Calculated properties

When dissociative electron capture by gaseous CHClBr₂ to give CHBr₂⁻ and atomic chlorine is calculated with PBE0-D3(BJ)//ωB97X-D3(BJ) (remark: not checked against measurements), the thermochemical threshold Eth(0 K) is 1.58 eV.
We ran ωB97M-V//ωB97X-D3(BJ) on the gas-phase electron-impact dissociative ionization e + TaH₂Cl₃ → TaH₂Cl₂⁺ + Cl + 2e (remark: not checked against measurements) and found that its thermochemical threshold Eth(0 K) is 11.85 eV.
When the gas-phase dissociative electron attachment e⁻ + HN3 → N2H⁻ (as loosely held pieces) + N (parent molecule: hydrazoic acid) is calculated with r²SCAN-D4//ωB97X-D3(BJ) (remark: not checked against measurements), the thermochemical threshold Eth(0 K) is 3.77 eV.
We ran PBE0-D3(BJ)//ωB97X-D3(BJ) on the SiF₂⁺ + SH + 2e⁻ channel in electron ionization of gas-phase SiF₂(SH) (remark: not checked against measurements) and found that its thermochemical threshold Eth(0 K) is 12.57 eV.
We ran PBE0-D3(BJ)//ωB97X-D3(BJ) on the gas-phase ion-pair formation e⁻ + GaMe2(NEt2) → GaMe2⁻ + NEt2⁺ (rearranged) + e⁻ (remark: not checked against measurements) and found that its thermochemical threshold Eth(0 K) is 7.51 eV.
We ran B2GP-PLYP-D3(BJ)//ωB97X-D3(BJ) on the gas-phase dissociative ionization e⁻ + Ru(chd)(CO)2 → Ru(CO)2 + chd⁺ + 2 e⁻ (chd: 1,3-cyclohexadiene) (remark: not checked against measurements) and found that its thermochemical threshold Eth(0 K) is 10.92 eV.
When the gas-phase dissociative electron attachment e⁻ + SeCl(NEtMe) → Se(NEtMe) + Cl⁻ is calculated with PBE0-D3(BJ)//ωB97X-D3(BJ) (remark: not checked against measurements), the thermochemical threshold Eth(0 K) is -0.94 eV.
We ran PBE0-D3(BJ)//ωB97X-D3(BJ) on the gas-phase dissociative electron attachment e⁻ + In(O2CH)2 → In(O2CH) + O2CH⁻ (remark: not checked against measurements) and found that its thermochemical threshold Eth(0 K) is -1.26 eV.
We ran PBE0-D3(BJ)//ωB97X-D3(BJ) on the gas-phase ion-pair formation e⁻ + As(NMe2)3 → As(NMe2)2⁺ + NMe2⁻ + e⁻ (remark: not checked against measurements) and found that its thermochemical threshold Eth(0 K) is 7.76 eV.
When the gas-phase dissociative electron attachment e⁻ + TeCl(NHMe) → Te(NHMe)⁻ + Cl is calculated with PBE0-D3(BJ)//ωB97X-D3(BJ) (remark: not checked against measurements), the thermochemical threshold Eth(0 K) is 1.28 eV.
We ran PBE0-D3(BJ)//ωB97X-D3(BJ) on the electron-induced heterolytic cleavage CHF₂OCH₃ → CH₃OCHF⁺ + F⁻ in the gas phase (parent molecule: difluoromethyl methyl ether) (remark: not checked against measurements) and found that its thermochemical threshold Eth(0 K) is 8.87 eV.
When the gas-phase dissociative electron attachment e⁻ + SiH2(OiPr) → SiH(OiPr)⁻ + H is calculated with CCSD(T)//ωB97X-D3(BJ) (remark: not checked against measurements), the thermochemical threshold Eth(0 K) is 1.91 eV.
When the gas-phase dissociative electron attachment e⁻ + InBr3(PMe3) → InBr2(PMe3)⁻ + Br is calculated with B2GP-PLYP-D3(BJ)//ωB97X-D3(BJ) (remark: not checked against measurements), the thermochemical threshold Eth(0 K) is 0.91 eV.
When the gas-phase dissociative ionization e⁻ + MnMe(CO)4 → MnMe(CO)3⁺ + CO + 2 e⁻ is calculated with PBE0-D3(BJ)//ωB97X-D3(BJ) (remark: not checked against measurements; a ground state's spin is unsure), the thermochemical threshold Eth(0 K) is 8.26 eV.
When the electron-attachment-induced cleavage of vapor-phase PdF₃ into neutral PdF₂ and the atomic fluorine anion is calculated with B2GP-PLYP-D3(BJ)//ωB97X-D3(BJ) (remark: not checked against measurements; a ground state's spin is unsure), the thermochemical threshold Eth(0 K) is -1.50 eV.
We ran B2GP-PLYP-D3(BJ)//ωB97X-D3(BJ) on the gas-phase dissociative ionization e⁻ + MgMe2 → MgMe + CH3⁺ + 2 e⁻ (remark: not checked against measurements) and found that its thermochemical threshold Eth(0 K) is 12.41 eV.
We ran r²SCAN-D4//ωB97X-D3(BJ) on the gas-phase dissociative electron attachment e⁻ + SeMe(NCO) → Se(NCO) + CH3⁻ (remark: not checked against measurements) and found that its thermochemical threshold Eth(0 K) is 2.53 eV.
We ran B2GP-PLYP-D3(BJ)//ωB97X-D3(BJ) on the gas-phase ion-pair formation e⁻ + Al(iPr)Cl2 → Al(iPr)Cl⁺ + Cl⁻ + e⁻ (remark: not checked against measurements) and found that its thermochemical threshold Eth(0 K) is 8.22 eV.
We ran B2GP-PLYP-D3(BJ)//ωB97X-D3(BJ) on the gas-phase ion-pair formation e⁻ + n-C5H12 → CH3CH2CHCH2CH3⁺ + H⁻ + e⁻ (parent molecule: pentane) (remark: not checked against measurements) and found that its thermochemical threshold Eth(0 K) is 10.63 eV.
We ran r²SCAN-D4//ωB97X-D3(BJ) on the gas-phase dissociative ionization e⁻ + SbH2(OEt) → SbH(OEt)⁺ + H + 2 e⁻ (remark: not checked against measurements) and found that its thermochemical threshold Eth(0 K) is 10.32 eV.
We ran PBE0-D3(BJ)//ωB97X-D3(BJ) on the gas-phase dissociative ionization e⁻ + InHMeCl → InMeCl⁺ + H + 2 e⁻ (remark: not checked against measurements) and found that its thermochemical threshold Eth(0 K) is 9.70 eV.
We ran PBE0-D3(BJ)//ωB97X-D3(BJ) on the gas-phase dissociative ionization e⁻ + CHCl=CHCl → CHClCCl + H⁺ + 2 e⁻ (parent molecule: (Z)-1,2-dichloroethylene) and found that its thermochemical threshold Eth(0 K) is 18.13 eV.
We ran PBE0-D3(BJ)//ωB97X-D3(BJ) on the gas-phase electron-impact dissociative ionization SiH₂(OH)₂ + e⁻ → H⁺ + SiH(OH)₂ + 2e⁻ (remark: not checked against measurements) and found that its thermochemical threshold Eth(0 K) is 17.44 eV.
When the gas-phase dissociative ionization e⁻ + Ir(MeCp)(C4H6) → Ir(C4H6) + MeCp⁺ + 2 e⁻ (ligand: butadiene) is calculated with ωB97M-V//ωB97X-D3(BJ) (remark: not checked against measurements; a ground state's spin is unsure), the thermochemical threshold Eth(0 K) is 13.54 eV.
When dissociative electron capture by gaseous TaFCl to give TaF⁻ and atomic chlorine is calculated with ωB97M-V//ωB97X-D3(BJ) (remark: not checked against measurements; a ground state's spin is unsure), the thermochemical threshold Eth(0 K) is 4.27 eV.
We ran r²SCAN-D4//ωB97X-D3(BJ) on the gas-phase dissociative ionization e⁻ + B(iPr)Cl2 → B(iPr)Cl + Cl⁺ + 2 e⁻ (remark: not checked against measurements) and found that its thermochemical threshold Eth(0 K) is 18.12 eV.
When the gas-phase dissociative electron attachment e⁻ + MoCp(CO)(NO) → MoCp(CO) + NO⁻ is calculated with PBE0-D3(BJ)//ωB97X-D3(BJ) (remark: not checked against measurements; a ground state's spin is unsure), the thermochemical threshold Eth(0 K) is 3.13 eV.
When the gas-phase dissociative electron attachment e⁻ + SiEt3Cl → SiEt2Cl⁻ + C2H5 is calculated with ωB97M-V//ωB97X-D3(BJ) (remark: not checked against measurements), the thermochemical threshold Eth(0 K) is 2.18 eV.
We ran r²SCAN-D4//ωB97X-D3(BJ) on the gas-phase dissociative electron attachment e⁻ + HfPhCl3 → HfPhCl2 + Cl⁻ (remark: not checked against measurements) and found that its thermochemical threshold Eth(0 K) is 1.83 eV.
When the gas-phase dissociative ionization e⁻ + SnH(OH)2 → SnH(OH) + OH⁺ + 2 e⁻ is calculated with CCSD(T)//ωB97X-D3(BJ) (remark: not checked against measurements), the thermochemical threshold Eth(0 K) is 15.30 eV.
When the BH₃⁺ + H₂O + 2e⁻ channel in electron ionization of gas-phase BH₃(OH₂) is calculated with CCSD(T)//ωB97X-D3(BJ) (remark: not checked against measurements), the thermochemical threshold Eth(0 K) is 12.42 eV.
We ran r²SCAN-D4//ωB97X-D3(BJ) on the electron-induced heterolytic cleavage CClBr₂I → CBr₂I⁺ + Cl⁻ in the gas phase (remark: not checked against measurements) and found that its thermochemical threshold Eth(0 K) is 6.77 eV.